Computed values

Cr2V (Fd-3m) was studied in DFT (PBEsol), where its lowest optical phonon frequency at Γ (imaginary shown as negative) equals 210.4 cm^-1.
CoIrMoW (Pmmm) (biaxially strained by -1.2% in the (001) plane) was studied in DFT (PBEsol), where its lowest optical phonon frequency at Γ (imaginary shown as negative) equals 127.5 cm^-1.
Hf2N (P-3m1) was studied in r2SCAN meta-GGA, where its lowest optical phonon frequency at Γ (imaginary shown as negative) equals 113.5 cm^-1.
Within GAM, IrRh3 (Pm-3m) (+3% [001] uniaxial strain, lateral dimensions fixed) is found to have a lowest optical phonon frequency at Γ (imaginary shown as negative) of 153.6 cm^-1.
Na2TeI6 (P-31m) was studied in vdW-DF3-opt1, where its lowest optical phonon frequency at Γ (imaginary shown as negative) equals 18.42 cm^-1.
Within EAM (force field), Ag5Pt (P-62m) is found to have a lowest optical phonon frequency at Γ (imaginary shown as negative) of 66.50 cm^-1.
Within HSE06 hybrid DFT, Pt2SSe (P-4m2) (-1% axial strain in the [110] direction) is found to have a lowest optical phonon frequency at Γ (imaginary shown as negative) of 103.3 cm^-1.
Cu7Ge (Fm-3m) was studied in PET-OMAD-S (machine-learned potential), where its lowest optical phonon frequency at Γ (imaginary shown as negative) equals 102.3 cm^-1.
Within PET-OMat-S (machine-learned potential), VZr2HfN4 (P3m1) is found to have a lowest optical phonon frequency at Γ (imaginary shown as negative) of 84.74 cm^-1.
GaInSbN (P4/nmm) was studied in r2SCAN meta-GGA, where its lowest optical phonon frequency at Γ (imaginary shown as negative) equals -36.65 cm^-1.
KRb3O2 (P-4m2) was studied in PET-OMat-S (machine-learned potential), where its lowest optical phonon frequency at Γ (imaginary shown as negative) equals 30.49 cm^-1.
Within DFT (PBEsol), A15 Nb3Sn (Pm-3n) (+1% uniaxial strain along [111]) is found to have a lowest optical phonon frequency at Γ (imaginary shown as negative) of 77.30 cm^-1.
SrHOI (P6_3mc) (biaxially strained by -1% in the (0001) plane) was studied in r2SCAN meta-GGA, where its lowest optical phonon frequency at Γ (imaginary shown as negative) equals 30.25 cm^-1, its mean clamped-ion dielectric constant equals 3.288, its orientationally averaged refractive index in the long-wavelength limit equals 1.813 and its Δn (ne − no) equals -0.007.
Within r2SCAN meta-GGA, Zn2Be3O5 (R3m) is found to have a lowest optical phonon frequency at Γ (imaginary shown as negative) of 61.14 cm^-1, a mean clamped-ion dielectric constant of 3.528, an orientationally averaged refractive index in the long-wavelength limit of 1.878 and a Δn (ne − no) of 0.017.
Ti3InN (Pm-3m) (+2% biaxial strain in the (001) plane, other dimensions held) was studied in DFT (PBEsol), where its lowest optical phonon frequency at Γ (imaginary shown as negative) equals 162.7 cm^-1.
Within r2SCAN meta-GGA, Zn5S4Te (P3m1) (-3% axial strain in the [1-100] direction) is found to have a lowest optical phonon frequency at Γ (imaginary shown as negative) of 22.64 cm^-1.